Compound  Space group  Method  Result
Zr3VP4  P3m1, #156  r²SCAN  bulk modulus 145 GPa
Y2CrN  R-3m, #166  HSE  volume 21 Å³ per atom